Computed values

| Formula | System | Theory | Remark | O vacancy filling energy relative to ½Cl₂ (q = 0 empty, q = +1 filled, E_F at the CBM, negative if exothermic) [eV] | O vacancy filling energy relative to ½Cl₂ (q = +2 empty, q = +1 filled, E_F at the CBM, negative if exothermic) [eV] |
|---|---|---|---|---|---|
| Cl on O's site in amorphous InGaZnO4 of low density (4.75 g/cm³) | mean over sites | r²SCAN | a learned potential made the glass; not checked against measurements; the sites that gave a value needn't be typical | -2.14 | -2.58 |